First-principles data

LAK run on (110) IrSbS surface (#31), d_slab = 12.1 Å finished: IP = 4.97 eV
DFT (PBEsol) run on MgCd2S3 (magnesium cadmium sulfide) (#44), (010) face, d_slab = 12.2 Å finished: IP = 6.32 eV